Compound  Symmetry  System  Functional  Mean outward shift of the defect site's first shell of neighbours [Å]  Largest shift of a host atom [Å]
In6AlPSb6  P1  neutral In vacancy (site 2 of 6), 28-atom cell  r2SCAN meta-GGA  -0.330  0.468